Simulation summary

5-atom Ni cluster on TiN(111) terminated by a complete F layer at the positions of the next N layer, best structure from the search, no reaction with the substrate by RPBE (remark: the same calculation in r2SCAN+rVV10 missed its lab check; a larger cell may hold a lower, longer shape; rests on an intact structure that is metastable against reacting with the surface; a cluster changed between flat and heaped in this method; an idealized termination; the flat form isn't level) => energy gain per atom on clustering of isolated adatoms (positive if clustering is favourable) 1.25 eV, energy required to detach a single atom from the cluster onto the bare surface as an isolated adatom 1.71 eV, energy per metal atom referenced to the bulk phase of the metal 2.06 eV, cluster binding energy per atom with respect to atoms in vacuum (> 0 if bound) 2.07 eV, binding energy relative to separate adsorbed clusters of 3 and 2 atoms (positive if bound) 2.71 eV
bare Ge(111), with adatoms and rest atoms (2×2), etch step CH3Cl(g) → CH3 (on 1 Ge) + Cl (on 1 Ge) (CH3Cl breaking its C-Cl bond), cell area 1.66 nm² by transition-state theory on rev-vdW-DF2//r2SCAN+rVV10 (remark: not checked against measurements) => log10 of the reaction rate per free site in s⁻¹ from the gas phase at 1 Torr and 25 °C -4.5, log10 of the reaction rate per free site in s⁻¹ from the gas phase at 1 Torr and 250 °C -1.6, log10 of the reaction rate per free site in s⁻¹ from the gas phase at 1 Torr and 600 °C 0.2, log10 of the forward rate constant (s⁻¹) at 25 °C, starting from the adsorbed reactant -0.3, log10 of the forward rate constant (s⁻¹) at 250 °C, starting from the adsorbed reactant 4.7, log10 of the forward rate constant (s⁻¹) at 600 °C, starting from the adsorbed reactant 7.4
α-cristobalite SiO₂(101) surface with 4.9 single silanol groups per nm², band of the symmetric Hf-N stretch of N bonded to two C and Hf (mixed with the rock of CH3 bonded to N; symmetric N-C stretch of CH3 bonded to N; one mode per cell) at the reacting site after the step La-O-H* + Hf(NMe2)4 → La-O-Hf(NMe2)3* + HNMe2 (earlier: LaCp3 binds at O-H and loses Cp as CpH, then H2O replaces the grafted group's Cp with OH, releasing CpH (twice)), 1.6 nm² surface cell by DFT (PBEsol) (remark: not checked against measurements; another conformer than in r2SCAN+rVV10; other bonds also changed, which the equation doesn't show; the product may have lower forms; rough, from few k-points) => in-plane IR intensity per cell (x + y) 18 km/mol
hydroxylated monoclinic HfO₂ (-111) facet with 2.3 terminal OH and 2.3 μ-OH groups per nm², surface O atom (bonded to H and Hf, and to Hf of the adsorbate; 0.1 Å above the adsorbate-free surface's top heavy atom) beside the adsorbed product of the step O-HfBr3* + H2O → O-HfBr2(OH)* + HBr (earlier: HfBr4 binds at O-H and loses Br as HBr), adsorbed at a surface density of 0.76 × 10¹⁴ per cm² by HSE06 ΔSCF on r2SCAN+rVV10 geometries (remark: its lab check passed, but had no case like this; the product may have lower forms) => O 1s binding energy shift relative to the substrate peak 1.94 eV
MgZnSe₂ (space group #115), Nb atom occupying a Mg lattice site, alloy with an ordered atomic arrangement by HSE06 hybrid DFT => E_ZPL (electron capture, initial charge +2) 2.14 eV, Franck-Condon shift dFC for capture of an electron by a center of charge +2 0.40 eV, average vibrational quantum for electron capture by a centre of charge +2 28 meV, Huang–Rhys factor (lower bound) for electron capture in the +2 charge state 14.6, classical electron capture barrier for charge state +2 1.86 eV, Eem (radiative e⁻ capture, initial charge +2) 1.73 eV
alpha-quartz GeO2 (space group P3121), Mg on Ge's site, net spin 0 μB at charge 0 and 1 μB at charge -1, in a metastable form at charge -1 by DD-r2SCAN (remark: it has rearranged away from the named sites; such values missed their lab check) => relaxation energy in charge state 0, from the equilibrium geometry of charge state -1 2.74 eV
initially clean anatase TiO₂(001) after adsorption of 10.9 HCl/nm², 1.28 nm² supercell by r2SCAN+rVV10 (remark: a rebuilt layer, which a real surface needn't reach; from a provisional projection; the starting surface has a lower form) => average O-Ti back-bond ICOHP before surface modification (bonds that stay intact, surface O that receives 1 added H) -4.83 eV, mean ICOHP of the intact O–Ti back bonds after modification, for surface O bonded to 1 added H -3.68 eV
4H-SiC(000-1), with one H on each top C atom, after adsorbing 1.0 HCl per nm², 0.98 nm² cell by r2SCAN+rVV10 (remark: a rebuilt layer, which a real surface needn't reach; on the hexagonally stacked one of this polytype's two terraces) => broken backbonds per supercell 1
Al₃Zr (space group #139), randomly distributed F interstitials, D023 phase, concentration of 5.8 per 100 lattice sites by LDA on PBEsol geometries => electronic density of states at the Fermi energy, N(EF) 0.29 states/(eV atom)
antipolar orthorhombic HfO₂ (Pbca) with 3.12% N substitution on the anion sublattice and 1.56% compensating vacancies on the O sublattice, in its most stable orientation for a coherent match to the (001) plane of the polar polymorph under 0% biaxial strain, Hf₃₂O₆₁N₂ supercell by DFT-LDA (remark: not checked against measurements) => film energy relative to the polar orthorhombic phase (Pca2_1) film -13.9 meV per formula unit
HfZrO₄ (space group #7), Ta atom occupying a Hf lattice site, polar orthorhombic phase, Hf and Zr in alternate (001) planes, charge -2, spin 1/2, about C1 symmetry, nucleus: O with 1 Ta at 2.14 Å, 2 Zr at 2.19 to 2.23 Å and 1 Hf at 2.24 Å, 2.14 Å from the atom with the most spin by r2SCAN on HSE06 geometries (remark: this charge is never the stable one) => electric quadrupole interaction constant eQV_zz/h of O-17 1.72 MHz, N↑ − N↓ in the atom's Voronoi cell 0.028 electrons
amorphous In-Ga-Zn oxide (In:Ga:Zn = 4:1:1), In atom (bonded to 4 O and 2 H; to 5 O without the defect; 1.93 Å from the defect) at an O vacancy holding two H (charge 0; as two H on metals; the missing O was bonded to 3 In; nearest metals In at 2.1 Å, In at 2.2 Å, In at 2.2 Å, In at 3.0 Å and In at 3.4 Å) by LAK on r2SCAN geometries (remark: such values missed their lab check, which had only other elements; a learned potential made the glass) => ¹¹⁵In C_Q 287 MHz
an O vacancy near the interface of nitrided SiO2 on the polar faces of 4H-SiC, 2.1 Å into the amorphous SiO2 from interface 1, the Si face, (0001), of 4H-SiC against nitrided SiO2, total charge 0, reaction: Si-Si + H2O → Si-OH + H-Si by RPBE (remark: one path at one site in one model; not checked against measurements) => relative energy of the initial state (zero: separated neutral site and H₂O gas molecule) -0.01 eV, transition-state energy, ETS, with the bare neutral site and H₂O in the gas phase as the energy zero 0.77 eV, final-state energy relative to the isolated neutral site and gas-phase H₂O -1.50 eV
gas-phase dissociation MgCp(OtBu)⁺ → Mg(OtBu) + Cp⁺ by ωB97M-V//ωB97X-D3(BJ) (remark: not checked against measurements) => energy of dissociation at 0 K 3.54 eV
(-111) facet of monoclinic ZrO₂ hydroxylated to 4.5 bridging OH sites per nm², band of the O-H stretch of weakly hydrogen-bonded OH bonded to Zr (one mode per cell) at the reacting site after the step O-HfCl3* + H2O → O-HfCl2(OH)* + HCl (earlier: HfCl4 binds at O-H and loses Cl as HCl), 1.3 nm² surface cell by rev-vdW-DF2 (remark: the product may have lower forms) => average bond length for the stretching mode 0.975 angstrom
H/Si(110) (H-capped everywhere but the reacting site), band of the bend of SiH bonded to three Si (4 modes per cell) at the reacting site after the step PH3(g) → PH2* + H* (at two bonded surface atoms (bare Ge and bare Ge)), 1.3 nm² surface cell by DFT (PBEsol) (remark: not checked against measurements; the product may have lower forms; rough, from few k-points) => in-plane IR intensity per cell (x + y) 1200 km/mol
amorphous indium zinc oxide with an atomic In:Zn ratio of 1:5, O atom (bonded to 1 In and 3 Zn at 1.99 to 2.19 Å), defect-free, melt-quenched sample 3 by LAK on r2SCAN geometries (remark: such values missed their lab check; a learned potential made the glass) => nuclear quadrupole coupling constant C_Q of ¹⁷O -2.76 MHz
amorphous InGaZnO4 (cooled at 270 K/ps), O atom (bonded to 1 In, 1 Ga and 2 Zn; 3.08 Å from the defect) at an O vacancy (charge +2; the missing O was bonded to 1 In, 1 Ga and 1 Zn; nearest metals Zn at 1.9 Å, In at 2.2 Å, Zn at 2.5 Å, Ga at 3.1 Å and Zn at 3.4 Å) by r2SCAN meta-GGA (remark: not checked against measurements; a learned potential made the glass; includes a lasting rearrangement of the glass; without the cell's charged background, about 0.2 eV higher per unit of positive charge; with the core hole its sign may differ) => O 1s binding energy shift in the initial-state approximation, relative to the O mean in the pristine film 0.41 eV, initial-state contribution to the O 1s binding energy shift, referenced to the same atom with no defect present 0.10 eV
free-standing (101) slab of tetragonal (P42/nmc) Hf₀.₅Zr₀.₅O₂ with 6 cation layers, indexed on a 3.6 × 3.6 × 5.2 Å cell, Hf and Zr in alternate planes, bare, doped with 1 Ta for Hf and 1 N for O per 45 Å² cell, dopants in the middle layers by r2SCAN+rVV10 (remark: not checked against measurements; the doped film is only metastable) => solution energy, taking up monoclinic TaON and giving off monoclinic HfO₂ 0.599 eV per Ta, absolute change in vacuum-level offset upon doping 0.01 eV
Mn impurity at the coincidence-matched Ir(111)/bilayer-graphene heterointerface, 1 solute atom/0.83 nm², supercell matching 13:16 surface cells, rotation θ = 13.9°, ε(graphene) = -0.5%, -0.5% by RPBE+D4 (remark: not checked against measurements; an idealized interface, with no sites tried inside the graphene) => energy change on moving the solute from a substitutional site in bulk Ir to the most stable segregation site -0.29 eV
reaction Ni(CH2CHCH2)(Cp)* → Ni(cyclo[CCHCHCHCH])(CH2CHCH2)* + H* on Ni/Si-terminated NiSi(111) precovered with 2.6 Si per nm², supercell area of 1.16 nm² by r2SCAN+rVV10//rev-vdW-DF2 (remark: the same calculation in rev-vdW-DF2 missed its lab check on clean surfaces' barriers; it binds differently on the clean surface) => ΔETS relative to the clean surface (gas-phase reference for both) 0.37 eV
zinc blende AlN with Sr on 4.17% of the cation sites and Ti on 4.17% of the cation sites, stress-free, one quasi-random Al44Sr2Ti2N48 cell by HSE06 on r2SCAN+rVV10 geometries (remark: not checked against measurements) => E_VBM − E_VBM(wurtzite), aligned at the anions 0.59 eV, CBO with respect to the wurtzite phase (anion-aligned, positive if higher than in wurtzite) -0.48 eV
WC (space group P-6m2), WC-type structure, in shear on (11-22) along [-1-123], other stresses relaxed by RPBE (remark: the same calculation in r2SCAN missed its lab check) => ideal shear strength (first maximum of the true stress) 71.5 GPa
clean (10-10) surface of GaN, recoil ejection of N from the surface, N atom 0.91 Å below the topmost atom, with 4 N-Ga bonds to the surface, 9.16 eV recoil along the outward surface normal, 0.99 nm² cell, 0 K, single trajectory by r2SCAN molecular dynamics => spin moment inside the atomic spheres of the nitrogen at 4.89 fs 0.00 μB, spin moment inside the atomic spheres of the nitrogen at 10.14 fs 0.00 μB, spin moment inside the atomic spheres of the nitrogen at 14.96 fs 0.00 μB, spin moment inside the atomic spheres of the nitrogen at 21.94 fs 1.03 μB, spin moment inside the atomic spheres of the nitrogen at 30.68 fs 1.31 μB, spin moment inside the atomic spheres of the nitrogen at 42.5 fs 1.56 μB